formula, space group, system, functional, lowest zone-center optical phonon frequency (negative if imaginary) [1/cm]
powellite (calcium molybdate), -, uniaxially strained by +3% along [110], PBEsol, 108.3
Sc2GaAlN4 (scandium gallium aluminum nitride), P3m1, -, SevenNet-l3i5 (machine-learned potential), 88.16